Calculated properties

ωB97M-V/C-PCM//B3LYP-D4 predicts that Si–O bond cleavage in Si(OH)₃-OAs(OH)₂ (a cluster model of As-doped oxide) by H₂PO₄⁻ in aqueous solution (with 3 extra explicit water molecules and 1 M etchant, via an associative route) (remark: this method missed its lab check) has a complexation free energy at 25 °C (reactant complex minus separated reactants) of -6.7 kJ mol⁻¹, an activation free energy from the separated reactants to the first transition state (Si–O bond formation) at 25 °C of 30.3 kJ mol⁻¹, a ΔGIM relative to the sum of the isolated reactants (adduct intermediate, T = 25 °C) of 11.1 kJ mol⁻¹, a free-energy change from the separated reactants to the second transition state (Si–O bond scission accompanied by hydrogen transfer) at 25 °C of 48.5 kJ mol⁻¹ and a relative free energy of the product complex (PC) at 25 °C, with the sum of the isolated reactants set to zero of -4.7 kJ mol⁻¹. RPBE//rev-vdW-DF2 gives RhCl(CO)₂ adsorbed on Si-terminated MnP-type RhSi(011) (axes b < a < c) precovered with 7.6 Cl per nm² (simulation cell of 1.58 nm² in the surface plane) (remark: the same calculation in rev-vdW-DF2 missed its lab check on clean surfaces; the layer rearranges into a higher form than its reference, and a lower one may exist; an adsorbed state may be short-lived; it may split as it lands) an adsorption energy penalty vs. the clean surface (positive = weaker binding) of 2.66 eV. HSE06 ΔSCF on r²SCAN geometries predicts that B on Ga's site next to Sn on Ga's site in zinc-blende GaAs in F-43m (charge +1, atom: As with 1 B at 2.17 Å, 2 Ga at 2.51 Å and 1 Sn at 2.63 Å, 2.2 Å from the defect) (remark: such values missed their lab check; one k-point can split like atoms by about 0.3 eV) has an As 3d core-level binding energy shift from the defect-free crystal of 0.70 eV. HSE06 ΔSCF on r²SCAN+rVV10 geometries gives a C atom (in a molecule with no bond to the surface; bonded to 3 H and C; C-C 1.51 Å; one of 3 alike) of intact adsorbed Zr(NEtMe)4 on hydroxylated α-cristobalite SiO₂(101) (single silanols, 4.9 OH/nm²) (θ = 0.61 nm⁻²) (remark: not checked against measurements; at best metastable, as a reacted form is lower) a C 1s CLS referenced to C bonded to 3 H and C in the free Zr(NEtMe)4 molecule of -0.18 eV. ωB97M-V/SMD//B3LYP-D4 with 12 explicit outer waters and a learned potential's vibrations gives the aqueous conversion of [La(C6H6O7)(H2O)7]⁺ (capped square antiprismatic, singlet, ligand bound by 2 carboxyl O, protonated at alcohol O and carboxyl O) to [La(C6H6O7)(H2O)6]⁺ (dodecahedral, singlet, ligand bound by 2 carboxyl O, protonated at alcohol O and carboxyl O) (balanced by liquid water; ligand, in any protonation state: citrate) (remark: not checked against measurements; unsure by about 10 kJ/mol) a standard Gibbs energy difference (products − reactants) at 25 °C of 5.0 kJ mol⁻¹. DFT (r2SCAN) predicts that V on Si's site in CoSi2 in Fm-3m has a net Bader charge of vanadium of 1.17 e, a magnetic moment on the V atom of 0 μB, a trace of the relaxation volume tensor of 2.6 Å^3, a shortest V-Co interatomic distance of 2.29 Å and a shortest V-Si interatomic distance of 2.67 Å. r²SCAN on r²SCAN+rVV10 geometries predicts that a Cl atom (bonded to Al, and to Ti of the surface; one of 2 alike) of intact adsorbed AlCl3 on clean anatase TiO₂(101) (θ = 0.86 nm⁻²) has a Bader charge on Cl in the ground state of -0.77 e, a q_Bader(Cl) with the core hole (hole charge included) of 0.01 e and an adsorbate's uptake of Bader electrons in response to core ionisation (overstates the charge transfer) of 0.16. r²SCAN ΔSCF gives a Ga atom (with a share of the trapped electrons; neighbours O at 1.83, 1.89 and 1.90 Å; nearest metal Ga at 2.47 Å; 1.27 Å from the defect) at an O vacancy with one H 3.5 Å away (charge -1; as H on metal; the missing O was bonded to 2 Ga and 1 Zn; the metals nearest to the vacant site are Ga at 1.3 Å, Ga at 1.8 Å, Zn at 2.1 Å, Ga at 3.2 Å and Ga at 3.5 Å) in amorphous ternary oxide containing gallium and zinc in a mole ratio of 2 to 1 (remark: not checked against measurements; a learned potential made the glass; metals trap two of the electrons; without the cell's charged background, about 0.2 eV higher per unit of positive charge) a XPS chemical shift ΔEb of the Ga 2p level relative to its mean in the defect-free film of -0.93 eV. B3LYP-D4/C-PCM gives Si-Br hydrolysis (aq., HF-assisted, SiH(SiH₃)₂-Br cluster for post-halogen-etch Si) (with 3 extra explicit water molecules and 1 M etchant, via an associative route) (remark: this method missed its lab check; counts from a minimum that may not be reached; rough, as its top isn't a saddle) a Gibbs free energy rise ΔG (25 °C, between the two barrier-defining points of ωB97M-V) of 25.4 kJ mol⁻¹. HISS + one-dimensional multiphonon theory with HSE06 coupling gives a S_O center in ordered Hf₀.₅Zr₀.₅O₂ in Pc (O site, CN = 2 Hf + 1 Zr, ⟨d⟩ = 2.11 Å, M = 0 μB (q = +2) and 1 μB (q = +1), metastable geometry for q = +1) (remark: a lower electronic state was found; one charge is never the lowest (negative U); the carrier changes its orbital on the way; one vibration describes it poorly; from an extrapolated curve; other routes probably dominate; such values missed their lab check badly, and real capture can be far faster) a direct non-radiative multiphonon capture cross-section for electrons at 300 K, defect initially in charge state +2 of 6.2e-15 cm². r²SCAN molecular dynamics gives one impact of a neutral 25 eV O atom on pristine TiN(100) (along the normal, targeting a point 0.1 Å from the highest Ti, on a line 0.10 Å from Ti 0.2 Å under the top and 0.10 Å from N 2.2 Å under the top, slab at 0 K, depths under the host's highest atom (negative = above)) (remark: the pseudopotentials make the closest collision's repulsion too high; one trajectory, not a mean) a kinetic energy of the substrate at t = 0.5 fs of 0.00 eV, a kinetic energy of the substrate at t = 4.1 fs of 0.03 eV, a kinetic energy of the substrate at t = 7.6 fs of 0.22 eV, a kinetic energy of the substrate at t = 11 fs of 0.35 eV, a kinetic energy of the substrate at t = 13 fs of 2.28 eV and a kinetic energy of the substrate at t = 18.4 fs of 14.75 eV. HSE06-D3(BJ)//r²SCAN+rVV10 with a ωB97M-V cluster correction predicts that the reaction GeH3(g) + H* → GeH4(g) (abstraction by a radical) at a surface Ge atom on Ge(110)-H surface (1.36 nm² slab cell) (remark: not checked against measurements) has a ΔE_rxn from the separated reactants to the separated products of -0.57 eV, a reaction energy excluding product desorption (separated reactants to adsorbed products) of -0.78 eV and an energy required to desorb the gaseous product of 0.22 eV. DFT (r2SCAN) gives an In atom (bonded to 6 O; 2.62 Å from the defect) at interstitial H (charge -1; as a hydroxyl; nearest metals Ga at 2.3 Å, In at 2.4 Å, Ga at 2.6 Å, In at 2.6 Å and In at 3.4 Å) in amorphous ternary oxide containing indium and gallium in a mole ratio of 3 to 1 (remark: such values missed their lab check, which had only other elements; a learned potential made the glass; it may ionize in a larger cell; metals trap two of the electrons, and in HSE06 such forms are almost never as stable as charge +1) a C_Q (e²qQ/h) of ¹¹⁵In of 186 MHz and an asymmetry parameter η of the electric field gradient tensor of 0.51. DFT (r2SCAN) gives boron arsenide in F4̄3m (pure shear stress on the (001) plane in the [100] direction) a deformation energy (1.4% strain in shear) of 1.3 meV/atom, a deformation energy (3.5% strain in shear) of 8.2 meV/atom, a deformation energy (7% strain in shear) of 32.6 meV/atom, a deformation energy (10.5% strain in shear) of 72.6 meV/atom, a deformation energy (14% strain in shear) of 127.3 meV/atom and a deformation energy (17.5% strain in shear) of 194.6 meV/atom. r²SCAN-D4/SMD//B3LYP-D4 gives the aqueous cleavage of the Ga-O bond of GaCl2(H2O)-OGa(OH)2(H2O) (a cluster model of Ga2O3) by HF2⁻ (3 further explicit waters, etchant at 1 mol/L, a path on which the metal first binds the new group) (remark: this method missed its lab check; includes the metal's uptake of water; the metal may hold too few waters; forms with a further bridge, which can be much lower, were left out) a relative free energy of the product complex (PC) at 25 °C, with the sum of the isolated reactants set to zero of -28.7 kJ mol⁻¹. ωB97M-V/SMD//B3LYP-D4 gives Si-N bond breaking in silicon nitride (modeled by the cluster Si(NHSiH₃)(NH₂)₂-NH₂) by an aqueous F⁻/NH₄⁺ etchant (associative reaction path, 1 M etchant as a preformed complex, 3 added explicit waters) (remark: this method missed its lab check) a complexation free energy at 25 °C (reactant complex minus separated reactants) of 29.2 kJ mol⁻¹, an activation free energy from the separated reactants to the first transition state (Si–F bond formation) at 25 °C of 36.1 kJ mol⁻¹, a ΔGIM relative to the sum of the isolated reactants (adduct intermediate, T = 25 °C) of -18.5 kJ mol⁻¹, a Gibbs energy at 25 °C of the second transition state, where the silicon–nitrogen bond breaks, referenced to infinitely separated reactants of 2.0 kJ mol⁻¹ and a relative free energy of the product complex (PC) at 25 °C, with the sum of the isolated reactants set to zero of -58.8 kJ mol⁻¹.